Computed values

DFT-PBEsol run on KLaRu₂O₆ (space group P4/mmm), -3% biaxial strain parallel to (100) finished: volume = 11.5 Å³/atom
PBE+U run on Y₅V₂O₁₂ (space group C2/m) finished: volume = 13.0 Å³/atom